Computed values

rutile GeO2 in P42/mnm, vacancy of Ge, charge -2, spin 1, about Ci symmetry, nucleus: O with 2 Ge at 1.77 to 1.78 Å, 2.77 Å from the atom with the most spin, mean of 2 alike by HSE06 → isotropic ¹⁷O hyperfine coupling a -3.59 MHz, axial ¹⁷O hyperfine coupling b (A∥ = a + 2b) -1.65 MHz, net spin on the atom (in its Voronoi cell) 0.018 electrons, net s spin on the atom (in its PAW sphere) 0.001 electrons, net p spin on the atom (in its PAW sphere) 0.017 electrons
α-quartz SiO2 in P3221, interstitial C, charge +1, spin 1/2, about C1 symmetry, nucleus: O with 2 Si at 1.58 to 1.64 Å, 3.87 Å from the atom with the most spin by r2SCAN on HSE06 geometries (remark: a lower, rearranged state exists; in a test radical the isotropic part was over 25% off the all-electron value) → isotropic ¹⁷O hyperfine coupling a -13.3 MHz, axial ¹⁷O hyperfine coupling b (A∥ = a + 2b) -5.18 MHz
monoclinic ZrO2 in P21/c, vacancy-C pair (V_O–C_O), charge +1, spin 1/2, on the O site with 4 Zr at a mean 2.21 Å and the O site with 3 Zr at a mean 2.09 Å, about C1 symmetry, nucleus: O with 3 Zr at 2.03 to 2.19 Å, 3.05 Å from the atom with the most spin by PBEsol on HSE06 geometries (remark: this charge is never the stable one) → isotropic ¹⁷O hyperfine coupling a -3.48 MHz, axial ¹⁷O hyperfine coupling b (A∥ = a + 2b) -4.64 MHz, quadrupole coupling eQVzz/h of ¹⁷O 0.48 MHz, net spin on the atom (in its Voronoi cell) 0.029 electrons
m-HfO2, W-on-Hf substitution, charge +1, spin 1/2, about C1 symmetry, nucleus: O with 1 W at 2.05 Å and 3 Hf at 2.18 to 2.29 Å, 2.05 Å from the atom with the most spin by r2SCAN on HSE06 geometries (remark: in a test radical the isotropic part was over 25% off the all-electron value) → isotropic ¹⁷O hyperfine coupling a -1.91 MHz, axial ¹⁷O hyperfine coupling b (A∥ = a + 2b) -3.24 MHz
α-Al2O3 in R-3c, interstitial H, charge 0, spin 1/2, about S6 symmetry, nucleus: O with 4 Al at 1.86 to 1.98 Å and 1 H at 2.03 Å, 2.03 Å from the atom with the most spin, mean of 6 alike by HSE06 (remark: this charge is never the stable one) → isotropic ¹⁷O hyperfine coupling a -39.6 MHz, axial ¹⁷O hyperfine coupling b (A∥ = a + 2b) -9.42 MHz, quadrupole coupling eQVzz/h of ¹⁷O 2.25 MHz, field-gradient asymmetry η 0.52, net spin on the atom (in its Voronoi cell) 0.051 electrons, net s spin on the atom (in its PAW sphere) 0.005 electrons
cassiterite (SnO2), vacancy on the Sn sublattice, charge -3, spin 1/2, about C1 symmetry, nucleus: O with 2 Sn at 2.06 to 2.10 Å, with the most spin by DD-PBE0 on HSE06 geometries → isotropic ¹⁷O hyperfine coupling a -50.7 MHz, axial ¹⁷O hyperfine coupling b (A∥ = a + 2b) -133 MHz, quadrupole coupling eQVzz/h of ¹⁷O -14.1 MHz, net spin on the atom (in its Voronoi cell) 0.908 electrons
β-Ga2O3 in C2/m, interstitial O, charge -1, spin 1/2, about Ci symmetry, nucleus: O with 2 Ga at 2.00 Å and 2 O at 2.13 Å, part of the defect and with the most spin by r2SCAN on HSE06 geometries (remark: this charge is never the stable one; in a test radical the isotropic part was over 25% off the all-electron value) → isotropic ¹⁷O hyperfine coupling a -87.8 MHz, axial ¹⁷O hyperfine coupling b (A∥ = a + 2b) -111 MHz
InGaZnO4 in P2/m, Ag-on-Ga substitution, Ga and Zn ordered in rows, charge +1, spin 1/2, about Cs symmetry, nucleus: O with 2 Zn at 1.99 to 2.00 Å, 1 Ga at 2.14 Å and 1 Ag at 2.25 Å, with the most spin by r2SCAN on HSE06 geometries (remark: in a test radical the isotropic part was over 25% off the all-electron value) → isotropic ¹⁷O hyperfine coupling a -69.4 MHz, axial ¹⁷O hyperfine coupling b (A∥ = a + 2b) -76.5 MHz
ordered Hf0.5Zr0.5O2 in Pc, La-on-Zr substitution, polar orthorhombic phase, Hf and Zr in alternate (001) planes, charge +1, spin 1, about C1 symmetry, nucleus: O with 1 O at 2.08 Å, 2 Hf at 2.20 to 2.31 Å and 2 Zr at 2.22 to 2.27 Å, 6.4 Å from the atom with the most spin by HSE06 (remark: a lower, rearranged state exists; the defect's images may have set the spin's place) → isotropic ¹⁷O hyperfine coupling a -35.6 MHz, axial ¹⁷O hyperfine coupling b (A∥ = a + 2b) -32.1 MHz, quadrupole coupling eQVzz/h of ¹⁷O -6.30 MHz, field-gradient asymmetry η 0.20, net spin on the atom (in its Voronoi cell) 0.392 electrons, net s spin on the atom (in its PAW sphere) 0.011 electrons
wurtzite ZnO in P63mc, N on O's site next to interstitial H, charge +1, spin 1/2, about Cs symmetry, nucleus: O with 4 Zn at 1.89 to 2.00 Å, 3.21 Å from the atom with the most spin by r2SCAN on HSE06 geometries (remark: in a test radical the isotropic part was over 25% off the all-electron value) → isotropic ¹⁷O hyperfine coupling a -6.90 MHz, axial ¹⁷O hyperfine coupling b (A∥ = a + 2b) -8.59 MHz
bixbyite In2O3, vacancy-C pair (V_O–C_O), charge +1, spin 1/2, about C1 symmetry, nucleus: O with 4 In at 2.16 to 2.21 Å, 2.93 Å from the atom with the most spin by DD-PBE0 on HSE06 geometries (remark: this charge is never the stable one) → isotropic ¹⁷O hyperfine coupling a -24.4 MHz, axial ¹⁷O hyperfine coupling b (A∥ = a + 2b) -7.20 MHz, quadrupole coupling eQVzz/h of ¹⁷O 1.10 MHz, net spin on the atom (in its Voronoi cell) 0.045 electrons
4H-SiC in P63mc, O on C's site next to interstitial F, 4H polytype, charge 0, spin 1/2, on the quasi-cubic site of C, about Cs symmetry, nucleus: O with 2 Si at 1.63 Å, part of the defect, 2.94 Å from the atom with the most spin by DD-PBE0 on HSE06 geometries → isotropic ¹⁷O hyperfine coupling a -30.8 MHz, axial ¹⁷O hyperfine coupling b (A∥ = a + 2b) -0.43 MHz, quadrupole coupling eQVzz/h of ¹⁷O -5.85 MHz, net spin on the atom (in its Voronoi cell) 0.011 electrons
anatase TiO2, vacancy on the Ti sublattice, charge 0, spin 1, about C1 symmetry, nucleus: O with 3 Ti at 1.87 to 2.15 Å, 3.53 Å from the atom with the most spin by PBEsol on HSE06 geometries (remark: the state is in doubt) → isotropic ¹⁷O hyperfine coupling a -1.25 MHz, axial ¹⁷O hyperfine coupling b (A∥ = a + 2b) -1.48 MHz, quadrupole coupling eQVzz/h of ¹⁷O -2.19 MHz, net spin on the atom (in its Voronoi cell) 0.017 electrons
antiferrodistortive SrTiO3, vacancy on the Ti sublattice, charge -1, spin 1/2, about C1 symmetry, nucleus: O with 2 Ti at 1.86 to 2.06 Å and 3 Sr at 2.70 to 2.84 Å, 2.9 Å from the atom with the most spin by DD-PBE0 on HSE06 geometries (remark: this charge is never the stable one; the state is in doubt; some of the distortion may be the host's own) → isotropic ¹⁷O hyperfine coupling a -4.70 MHz, axial ¹⁷O hyperfine coupling b (A∥ = a + 2b) -3.24 MHz, quadrupole coupling eQVzz/h of ¹⁷O 1.07 MHz, net spin on the atom (in its Voronoi cell) 0.019 electrons